Calculated properties

- ordered Ga0.5Al0.5Sb (space group R3m), neutral Al vacancy (site 2 of 2), cell size N_atoms = 32: HSE06 theoretical widest gap near the Fermi level 0.789 eV, theoretical gap between filled and empty levels 0.000 eV
- Ca5PdAg4 (space group P4/mmm), (110) facet, 10.2-Å-thick slab: HSE06 work function 2.8 eV
- Ca2CuZn4Si3 (space group C222), Sn substituting for Si (4-fold site), 1 in 9: PBEsol density of states within about 0.4 eV of the Fermi level 0.259 states/eV per atom
- Cs2InF5 (space group P4/mmm), neutral In vacancy, relative to the pure elements, supercell of 32 atoms: HSE06 defect formation energy 13.9 eV
- InAlBSb3 (space group Imm2): PET-OMAD-S (machine-learned potential) shear modulus (Hill average) 24.27 GPa, Young's modulus (Hill average) 63.93 GPa, Poisson's ratio (Hill average) 0.317, longitudinal speed of sound in a polycrystal 4.099 km/s, transverse speed of sound in a polycrystal 2.121 km/s, elastic Debye temperature 236.9 K
- Mn3Fe4Pd3Ni4 (space group P4mm), Cu-on-Ni substitution (site 4 of 4), 25% Cu doping: r²SCAN density of states within about 0.4 eV of the Fermi level 0.681 states/eV per atom, spin polarisation near the Fermi level -57.60 %, net spin moment of the cell 27.55 μB, largest spin moment on one atom 4.126 μB
- MgZn5S2Se4 (space group Cm): LDA (remark: doubtful: it includes the strain energy of another functional's geometry) energy of formation -0.8 eV/atom
- HfTeSe4 (space group C2/m), neutral Se vacancy (next to 2 Hf and 1 Te), relative to the pure elements, supercell of 36 atoms: HSE06+D3(BJ) (remark: doubtful: it includes the strain energy of another functional's geometry) defect formation energy 2.0 eV
- La5AsP3Sb (space group Cm): MACE-MPA-0 (machine-learned potential) energy of formation -1.5 eV/atom
- HfPtPb, (110) thin film, approx. thickness 11 Å, Si instead of the outermost Pb: PBEsol work function 4.1 eV
- Zr3VO (space group Cmcm): r²SCAN density of states within about 0.4 eV of the Fermi level 0.647 states/eV per atom, spin polarisation near the Fermi level -14.11 %, largest spin moment on one atom 1.969 μB
- Sc2Rh5B2Ge (space group P4/mbm), Ta-on-Sc substitution, 1/8 substitution: r²SCAN (remark: doubtful) substitution energy 2.0 eV
- TaFe2Pt (space group I-4m2): r²SCAN net moment 1.0 μB/atom
- Co (space group Fm-3m), (111) surface, 14.0 Å film: PBEsol work function 5.2 eV; vs lab value: Co (fcc, Fm-3m): work function = 5 eV
- PbCuF4 (space group C2/m): optPBE-vdW largest spin moment on one atom 0.680 μB
- Hf4AlGaS (space group P-1): PET-OMAD-S (machine-learned potential) bulk modulus 120 GPa